ωB97M(2)//PBE0-D3(BJ) run on gas-phase reaction Fe(CO)4(NH3) → Fe(CO)3(NH3) + CO (remark: this method missed its lab check; far from the other functionals; a ground state's spin is unsure) finished: bond dissociation energy at 298 K (as an enthalpy) = 212.5 kJ/mol
RPBE//rev-vdW-DF2 run on NH2 adlayer on the Ir(211) surface, slab cell with a surface area of 1.09 nm² (remark: at best metastable in rev-vdW-DF2) finished: mean formation energy per adsorbate at 14.6 per nm², against NH3(g) and H2(g) = 0.73 eV
rev-vdW-DF2 run on the reaction CNH2* → NH2* + C* on Mo/N-terminated β-Mo2N(001) finished: C-N bond length in the transition state (breaking bond) = 2.00 Å, absolute value of the transition-state imaginary frequency, frozen slab = 420 cm^-1, net charge on the adsorbate at the saddle point (Bader partitioning) = -1.26 e, change in forward activation energy on including zero-point energy = -0.09 eV
HSE06 + Boltzmann transport with a constant mean free path run on BaMg2Ge2 (space group I4/mmm, tetragonal), r2SCAN-optimized geometry (remark: the same calculation in r2SCAN missed its lab check; the mean Hall coefficient's sign depends on the scattering that is assumed) finished: apparent charge-carrier density from the modulus of the mean Hall constant at 295 K = 5.41 ×10²² cm⁻³, μ_H/λ at 295 K (mean free path λ in nm) = 0.163 cm² V⁻¹ s⁻¹